DFT results

Q: What does r²SCAN give for He migration by the interstitial mechanism in ZrN (Fm-3m) (at the highest saddle for diffusion in three dimensions, He next to 2 Zr and 2 N)?
A: The shortest He-Zr interatomic distance is 1.86 Å, the shortest He-N interatomic distance is 1.88 Å, the distance from He to the nearest ideal N lattice site is 1.62 Å and the jump length of He is 2.29 Å.